* V_O in a-In-Ga-Zn-O (In:Ga:Zn = 2:1:1), Fermi level at the conduction band minimum, against ½O2: DD-PBE0 (remark: a learned potential made the glass; not checked against measurements) standard deviation over sites of the formation energy (charge +2) 0.71 eV